Simulation summary

When tetragonal Ni8CoFe2Pd (space group #123) is calculated with MACE-MPA-0 (machine-learned potential), the bulk modulus is 204 GPa.
We ran DFT-PBE on LiMnAsO4 (space group I-4) (+0.8% uniaxial strain along [001]) and found that its lattice constant a is 4.961 Å, its lattice constant c is 8.015 Å, its density is 3.380 g/cm³, its mean distance to the nearest neighbour is 1.819 Å, its shortest distance from O to its first shell of neighbours is 1.728 Å and its longest distance from O to its first shell of neighbours is 1.728 Å.